First-principles data

crystal	symmetry	case	theory	result
Ag₁₂AsBiSn₂	I4/mmm	-	PBEsol	density of states within about 0.4 eV of the Fermi level 0.282 states/eV per atom
C₄Nb₂SiTa	P3m1	20% unlike-species pairs, P3m1 ordering	r2SCAN	density of states within about 0.4 eV of the Fermi level 0.402 states/eV per atom; energy relative to the P3m1 order with 40% unlike pairs 3.139 meV/atom
Mn7Fe2O6	C2/m	on the lattice of Mn7Ga2O6	HSE06	density of states within about 0.4 eV of the Fermi level 0.139 states/eV per atom; spin polarisation near the Fermi level 15.14 %; largest spin moment on one atom 4.277 μB
Al₄GeRu₆Si	C2/m	uniaxial [100] strain of -0.5%	LDA	density of states within about 0.4 eV of the Fermi level 0.568 states/eV per atom